crystal; symmetry; system; method; remark; result; experiment
Mo2Ir5Pt; No. 38; Ti-for-Mo substitution (TiMo) (site 2 of 2), 1 in 8; hybrid DFT (HSE06); -; density of states within about 0.4 eV of the Fermi level 0.518 states/eV per atom; -
PtAl5; No. 140; Ir-for-Pt substitution (IrPt), 1 in 4; DFT-LDA; doubtful; density of states within about 0.4 eV of the Fermi level 0.276 states/eV per atom; -
ZrNi2Si2; No. 139; Au-for-Ni substitution (AuNi), 1 in 10; HSEsol; -; density of states within about 0.4 eV of the Fermi level 0.358 states/eV per atom; -
Ga2Ti2O7(010) slab; No. 14; 9.8 Å film; GAM; -; ionization potential 7.16 eV; -
CsRb3F8; No. 71; -; DFT (PBEsol); -; computed band gap 0.00 eV; -
wolframite-type InVO4; P2/c; Y substituting for In, 1 in 4; DFT-LDA; -; substitution energy -5.84 eV; -
YB6; Pm-3m; Re substituting for Y, 1 in 8; vdW-DF3-opt2; -; density of states within about 0.4 eV of the Fermi level 0.132 states/eV per atom; -
UO3; P212121; P substituting for O (site 1 of 3), 1 in 24; LDA+U; doubtful; computed widest gap near the Fermi level 0.612 eV; undoped UO3 (phase not stated): band gap = 2.3 eV
scheelite-type NaReO4(001) slab; -; 11.5 Å film; DFT (r2SCAN); -; surface energy 0.24 J/m²; -
La3Ag2Al7; R-3m; neutral La vacancy (20-fold site), 48-atom cell; DFT (r2SCAN); -; "mean outward shift of the defect site's first shell of neighbours -0.048 Å; largest shift of a host atom 0.219 Å"; -
MgZn2S2Se; No. 44; -; SOGGA; without LO-TO splitting; top optical phonon 367 cm⁻¹; -
orthorhombic GeS; -; Bi-for-Ge substitution (BiGe), 1 in 16; MS1; doubtful: it includes the strain energy of another functional's geometry; substitution energy 0.94 eV; -